trigonal Co2Ag3Cu in P3m1, (11-20) facet, film thickness 4.0 Å; SevenNet-0 (machine-learned potential); surface energy 1.29 J/m2
tetragonal Pt5NiGeSi2 in I-4m2, (100) facet, film thickness 7.8 Å; HISS (remark: doubtful: it includes the strain energy of another functional's geometry); surface energy 1.49 J/m2
orthorhombic MgPt3O6 in Cmmm, lithium incorporated on the magnesium sublattice (LiMg), substitution level 1/4; r²SCAN+rVV10 (remark: doubtful); net spin magnetisation per cell 0.333 μ_B; largest local spin magnetic moment μ_spin 0.066 μ_B
rhombohedral Ge2Se3 in R-3m, phosphorus incorporated on the selenium sublattice (PSe) (6-fold site), substitution level 1/21; r²SCAN+rVV10; lattice constant a 3.703 Å; lattice parameter c 27.67 Å; average distance from the dopant site to its 6 nearest neighbors 2.613 Å; relative change in volume per atom -1.046 %
orthorhombic ScCu2Si in Cmcm; DFT-r2SCAN; DOS within ~0.2 eV of EF 0.377 states/eV per atom
tetragonal Rb2NbBr4I2 in I4/mmm, neutral missing rubidium atom (VRb), 36-atom simulation cell; r²SCAN+SOC (remark: doubtful: a missing or small moment may come from starting with too little spin, or none); DOS within ~0.4 eV of EF 0.720 states/eV per atom
monoclinic ordered Cd0.8Hg0.2S0.6Te0.4 in Cm; B3LYP; computed largest energy gap near the Fermi level 1.310 eV; computed occupied-unoccupied gap 1.310 eV
Ag3Cu in P-6m2, (11-20) surface, 7.0 Å film; HSEsol (remark: doubtful: the cells may differ in a second way, such as a distortion that only some of them made, so their differences needn't come from the stated change); E_vac − EF 4.31 eV
Zr4Bi3 in I-43d, neutral Zr interstitial, 28-atom cell; DFT-HSE06; DOS within ~0.4 eV of EF 0.539 states/eV per atom
hexagonal Mg3RuPd2Sn3 in P-62m, (10-10) facet, film thickness 13.1 Å; DFT-r2SCAN; E_vac − EF 4.35 eV
boron monoselenide, carbon incorporated on the boron sublattice (CB) in a sheet, substitution level 1/32; DFT-HSE06; computed largest energy gap near the Fermi level 2.173 eV; computed occupied-unoccupied gap 0.634 eV; net spin magnetisation per cell 1 μ_B; largest local spin magnetic moment μ_spin 0.223 μ_B
tetragonal ZrNi2Cu in I4/mmm, (100) facet, film thickness 7.6 Å; MACE-MPA-0 (machine-learned potential); surface energy 1.70 J/m2